| Crystal | System | Theory | Remark | Result |
|---|---|---|---|---|
| a free-standing (111) film of 5 cation layers cut from monoclinic (P21/c) ZrO2 | with 1 NH3 taken up on each face per 49 Å² cell | r2SCAN+rVV10 | not checked against measurements | surface formation energy (mean of both faces, relative to the crystal and free NH3 at 0 K) 1.1 J m-2; total energy referenced to the bulk monoclinic (P21/c) crystal and isolated NH₃ molecules at T = 0 K 328.4 meV per cation; energy of adsorption on the initially bare film, per NH₃ (negative when energetically favoured) -1.539 eV |
| freestanding (-111)-oriented monoclinic HfO₂ (P21/c) thin film with a thickness of 5 cation layers | each face with 4 O exchanged for NH per 44 Å² | r2SCAN+rVV10 | not checked against measurements | surface formation energy (mean of both faces, relative to the crystal and free NH3 and H2O at 0 K) 3.2 J m-2; E_rel w.r.t. bulk monoclinic P21/c, NH₃(g) and H₂O(g) at 0 K 857.8 meV per cation; reaction energy ΔE per replacement of O with NH on the pristine film, consuming NH₃ and releasing H₂O (negative if favourable) 1.122 eV |
| a free-standing (110) film of 8 cation layers cut from polar orthorhombic (Pca21) Hf0.5Zr0.5O2 | polar axis c, Hf and Zr in alternate planes, with 1 HCl taken up on each face per 37 Å² cell | r2SCAN+rVV10 | not checked against measurements | surface formation energy (mean of both faces, relative to the crystal and free HCl at 0 K) 0.8 J m-2; total energy referenced to the bulk monoclinic (P21/c) crystal and isolated HCl molecules at T = 0 K 255.1 meV per cation; bulk energy of the parent phase with respect to monoclinic P21/c bulk 39.3 meV per cation; energy of adsorption on the initially bare film, per HCl (negative when energetically favoured) -2.783 eV |